According to HSE06-D3(BJ)//r2SCAN+rVV10 with a CCSD(T) cluster correction, the etch step (*O)Si(OH)3 + H2O(g) → *OH + Si(OH)4(g) (H2O breaking the last Si-O back bond; once the site has reacted with 2 H2O) on amorphous SiO2 with a surface OH density of 4.1 nm⁻² (initial coordination shell of the reacting Si: 4 O at 1.61, 1.61, 1.63 and 1.65 Å, scissile bond 1.63 Å, supercell area 1.45 nm²) (remark: r2SCAN+rVV10 missed its lab check on barriers; one patch of a glass that a learned potential made; one site of one small amorphous model; the surface is metastable, as it has a lower form) has an energy barrier from the adsorbed reactants to the transition state of 1.78 eV, a relative TS energy (separated reactants = 0) of 1.13 eV and a backward activation energy Ea,b (adsorbed products as reference) of 1.51 eV.
At the r2SCAN molecular dynamics level, the recoil ejection of Br from the surface of Br/Cu(111) at a coverage of 4.6 atoms/nm² (outward normal impulse on the bromine atom, bound to the surface via 3 copper neighbors and recessed 0.01 Å from the highest atom, 0.66 nm² simulation cell at 0 K) (remark: this method missed its lab check on differences between elements' cohesive energies; from the kinematics of one elastic head-on hit from behind, so not a sputtering threshold) shows an incident He ion energy Ei at which T_max reaches the recoil threshold of 19.0 eV, an incident Ne ion energy Ei at which T_max reaches the recoil threshold of 5.36 eV, an incident Ar ion energy Ei at which T_max reaches the recoil threshold of 3.88 eV, an incident Kr ion energy Ei at which T_max reaches the recoil threshold of 3.45 eV, an incident Xe ion energy Ei at which T_max reaches the recoil threshold of 3.67 eV and a minimum electron kinetic energy needed to reach the recoil threshold of 113 keV.
At the r2SCAN with HSE06 band edges level, a B interstitial defect (B_{i}) in alpha-quartz GeO2 in P3121 (remark: a lower state may be missing) shows a highest stable charge q of 3 e and a lowest thermodynamically stable charge state of -1 e.
At the r²SCAN level, the Cl-for-O substitution in amorphous In-Ga oxide with 2 In to every 1 Ga (O site, d(O–Ga) = 1.87, 1.89 Å and d(O–In) = 2.41, 2.47 Å in the defect-free cell, EF = E_CBM, chemical potentials from ½Cl2 and ½O2) (remark: a learned potential made the glass; not checked against measurements; one site in one model) shows an E_form, charge state +1 of 2.00 eV.
At the spin-polarized r2SCAN+rVV10 on geometries relaxed without spin level, a shorted metal-insulator-metal capacitor with RuAl(110) electrodes and a wurtzite AlN(0001) dielectric (single-domain film of 8 cation layers, abrupt interfaces, CsCl-type RuAl coherently strained to the film) (remark: the same calculation in HSE06 missed its lab check; the electrode is strained by up to 6.2%; an electrode reconstructed) shows a φBn at the interface where P points from the electrode into the film of 2.66 eV, an n-type Schottky barrier with polarisation pointing towards the interface of 3.01 eV, a p-type SBH (polarization away from the interface) of 2.28 eV and a hole barrier Φh at the interface with positive bound polarization charge of 1.93 eV.
At the one-shot HSE06 on r2SCAN+rVV10 orbitals and geometries level, a vacuum-separated HfO2 (110) slab containing 6 cation planes and constructed from the tetragonal structure (space group P42/nmc) (indices referred to a 3.6 × 3.6 × 5.2 Å cell, 1 O adsorbed as peroxide per 26 Å² surface cell on each side) (remark: not checked against measurements; it may have no barrier to the lower form; the bare film was held to its symmetry; only metastable) shows a reaction energy per O added to the bare film as a peroxide from O2 (negative if favourable) of 0.046 eV and an ionization energy shift with respect to the bare film (referenced to the bulk band edge, average of both faces) of -0.30 eV.
At the B2GP-PLYP-D3(BJ)//ωB97X-D3(BJ) level, the gas-phase ion-pair formation e⁻ + RuH2(CO)2 → RuH2(CO)⁻ + CO⁺ + e⁻ (remark: not checked against measurements) shows a thermochemical onset at 0 K of 14.74 eV.
At the TASK on r2SCAN+rVV10 geometries level, a shorted capacitor of polar (Pca21) Hf0.5Zr0.5O2 (001) between Rh(111) electrodes (8 cation planes thick, ordered alloy, fcc Rh strained to fit the film, abrupt single-domain model, polarization counted from cubic fluorite) (remark: not checked against measurements; the electrode is strained by up to 5.4%) shows an internal electric field along the film normal (positive along the polarization) of 1.8 MV/cm.
According to HSEsol, the Si–vacancy complex (Si_{Ga}–V_{In}) in GaInO4Zn in P2/m (no cation disorder, lowest-energy defect geometry at each charge) (remark: the supercell may bias an open shell's anisotropy; not checked against measurements) has a dE_f/dε_∥ ((001) biaxial strain, tension positive, charge state -1, EF = E_VBM) of 130 meV/% and a strain derivative of the defect formation energy under uniaxial tension along [100], charge state -1, Fermi level at the VBM of 40 meV/%.
According to HSE, a vacancy of Y in cubic Y2O3 in Ia-3 (charge -2, spin 1/2, on the Y site with 6 O at a mean 2.28 Å, about C1 symmetry, nucleus: O with 3 Y at 2.15 to 2.20 Å, 3.2 Å from the atom with the most spin) (remark: this charge is never the stable one) has a principal component of A(¹⁷O) with the smallest absolute value of 0.63 MHz, a principal component of A(¹⁷O) with the second-largest magnitude of 0.85 MHz, an oxygen-17 hyperfine interaction tensor eigenvalue farthest from zero of -10.8 MHz and a core correction A1c to the ¹⁷O Fermi-contact hyperfine coupling of 3.23 MHz.
According to rev-vdW-DF2//r2SCAN+rVV10, MoO2Cl2 adsorbed on a full inhibitor layer of HCOOH (bound by HCOOH + NH2* → CHO2* + NH3; 4.3 per nm²), less one molecule per cell, on amorphous Si3N4 with 4.3 NH2 and 4.3 NH per nm² (1.16 nm² cell) (remark: not checked against measurements; one patch of a glass that a learned potential made; the slab has a lower form) has a molecular adsorption energy (negative if bound) of -0.90 eV.
According to ωB97M-V//ωB97X-D3(BJ), gas-phase CO⁺ formation via e⁻ + Mn(CO)3 → Mn(CO)2 + CO⁺ + 2e⁻ (remark: not checked against measurements) has a thermochemical onset at 0 K of 15.11 eV.
According to PBEsol on rescaled r2SCAN geometries, a free-standing 0.55 nm diameter [110] nanowire of CoSi in P213 (14 atoms per repeat, as Co7Si7) (remark: partly reconstructed from the ideal cut) has a g(EF), electronic density of states per atom at the Fermi level of 1.04 states/(eV atom).
According to RPBE ΔSCF on r2SCAN+rVV10 geometries, a Si atom (in SiH; bonded to H, and to 2 Ru of the surface) of reacted SiH2I2 (split into SiH (on Ru), H (on Ru), I (on Ru) and I (on Al and Ru)) on clean RuAl(110) slab (surface concentration Γ = 1.00 nm⁻²) (remark: its lab check passed, but had no case like this; other products may be lower) has a Si 2p3/2 BE (vs. EF, one-point calibration to experiment) of 99.35 eV.
According to r2SCAN+rVV10, isolated Ni atom on substrate-free 1T-TiS2 single layer with a cross-layer S vacancy pair on nearest-neighbour top and bottom sites (at the site of strongest binding) (remark: the spin state depends on the k-mesh) has a Ni magnetic moment (Hirshfeld) of 0.01 μ_B and a M_tot of 4 μ_B.
At the HISS level, oxygen vacancy near the a-HfO2/a-Al2O3 interface (5.2 Å into the amorphous HfO2 from interface 2, site bonded to 4 Hf, EF at the VBM of amorphous HfO2, vs. O2 molecules) (remark: one site in one model; not checked against measurements) shows an E_form(q = +1) of 2.45 eV, an E_form(q = 0) of 6.82 eV, an E_form(q = -1) of 12.32 eV and an E_form(q = -2) of 18.16 eV.
At the rev-vdW-DF2 level, N2 adsorbed on the Ru(0001) surface precovered with 5.9 × 10^14 NH/cm² (slab cell with a surface area of 1.02 nm²) shows a net charge of the adsorbed species by Bader analysis of -0.31 e, a ΔWF on adsorption of 0.33 eV and an upper end of the adsorbate's harmonic vibrational spectrum of 2079 1/cm.
At the transition-state theory on HSE06-D3(BJ)//r2SCAN+rVV10 with a ωB97M-V cluster correction level, the reaction Si4H10(g) → Si2H5* + Si2H5* (dissociative adsorption) at two bonded surface atoms (bare Ge and bare Ge) on H-terminated Ge(110) except at the reaction site (in-plane supercell area 1.36 nm²) (remark: r2SCAN+rVV10 missed its lab check on barriers) shows a log k (base 10, s⁻¹) referenced to the adsorbed state, T = 300 °C of 3.6, a log k (base 10, s⁻¹) referenced to the adsorbed state, T = 400 °C of 4.9 and a log k (base 10, s⁻¹) referenced to the adsorbed state, T = 500 °C of 5.9.
At the r2SCAN+rVV10 level, m-phase Hf0.25Zr0.75O2 (P21/c) with a germanium content of 6.25% of all cations (zero pressure, one Zr23Hf7Ge2O64 SQS) (remark: not checked against measurements) shows a pseudocubic short-axis length of 5.116 Å, a length of the middle pseudocubic axis of 5.143 Å and a length of the longest pseudocubic cell edge of 5.340 Å.
At the rev-vdW-DF2//r2SCAN+rVV10 level, the reaction Zr* + F* + HCOOH(g) → Zr(HCOO)* + HF(g) at a top Zr atom (originally bonded to 6 F) on β-ZrF4 (100) facet (1.54 nm² slab cell) (remark: not checked against measurements) shows a reaction energy for uptake of the ligand of -0.33 eV.
According to PBEsol (partly with r2SCAN force constants) + T-matrix and Boltzmann transport, Ta on Zn's site in wurtzite ZnO in P63mc (charge +3, no free-carrier scattering, averaged over directions) (remark: the same calculation in r2SCAN missed its lab check on dopants that give free carriers; the defect's scattering is probably a little low) has a phonon thermal conductivity at 300 K and a defect density of 1 × 10¹⁷ cm⁻³ of 46.2 W/m·K, a 300 K lattice thermal conductivity at a defect density of 1E18 cm-3 of 45.0 W/m·K, a κph (T = 300 K, n_def = 1 × 10¹⁹ cm⁻³) of 37.6 W/m·K, a phonon thermal conductivity at 300 K and a defect density of 1 × 10²⁰ cm⁻³ of 19.4 W/m·K and a phononic thermal conductivity at 300 K with 1 × 10²¹ defects per cubic centimetre of 6.26 W/m·K.
At the optB88-vdW//rev-vdW-DF2 level, decomposition of adsorbed Co(C2H5)Cl to adsorbed CoCl and adsorbed C2H5 on Al/Co-terminated CoAl(110) (remark: the same calculation in rev-vdW-DF2 missed its lab check; the program warned about an electronic state) shows a forward barrier Ea,fwd, referenced to the adsorbed reactant of 0.23 eV.
At the RPBE//rev-vdW-DF2 level, incoming H atom adsorbed on Rh(211) with 9.4 NH per nm² already on the surface (slab cell with a surface area of 1.07 nm²) (remark: the same calculation in rev-vdW-DF2 missed its lab check on clean surfaces) shows an E_form (ref. H2(g)) of -0.17 eV and a ΔΔE_ads vs. clean surface (positive = weaker binding) of 0.26 eV.
According to ωB97M-V/SMD//B3LYP-D4, the seventh transition state in the aqueous cleavage of the Si-N bond of SiF2-NH in the ring SiF2NH(SiH2NH)2 (a cluster model of silicon nitride) by acid hydrolysis with H3O⁺ (3 further explicit waters, etchant at 1 mol/L, associative path; at this point: Si-N breaks) has a Si(central)–N(leaving) Wiberg index of 0.11, a q_IAO(central Si) of 1.93 e and an IAO charge on the leaving N of -1.01 e.